| crystal | space group | theory | E_form [eV/atom] | observed |
|---|---|---|---|---|
| LiPdH | P4/mmm | r2SCAN | -0.40 | - |
| Ag2Ge2Sb2Se5S | Pc | r2SCAN | -0.21 | - |
| Ga2O3 | Ia-3 | r2SCAN | -2.05 | Ga2O3 (C2/m): formation enthalpy = -1080 kJ/mol (298 K) |
| Ba2HfNbO6 | Fm-3m | PBEsol | -3.16 | - |
| Ti2NiAl4Si | Pmmm | PBEsol | -0.50 | - |
| Cs2NiSe16 | P42/nbc | r2SCAN+rVV10 | -0.34 | - |
| ScRh2Ga9 | I4/m | r2SCAN | -0.38 | - |
| Ti5V2MnFe16Si8 | I4/mmm | r2SCAN | -0.43 | - |
| BN | Pm | HSE06 | -1.30 | BN (hexagonal, P63/mmc): formation enthalpy = -252.5 kJ/mol, or -1.308 eV/atom (298 K) |
| Zn2Mo3O8 | P63mc | r2SCAN | -2.00 | - |
| VB2O5 | Amm2 | r2SCAN+U | -2.48 | - |
| BaSr2PN | P63/mmc | r2SCAN | -0.96 | - |
| In2SnTa2O6 | Cmcm | r2SCAN+rVV10 | -2.20 | - |
| Mo4S7 | Pm | r2SCAN+rVV10 | -0.89 | - |
| WO3 | Pnma | r2SCAN+rVV10 | -2.26 | WO3 (yellow, P21/c): formation enthalpy = -200.8 kcal/mol (298 K) |
| Sc3TaN4 | P63/mmc | r2SCAN | -2.03 | - |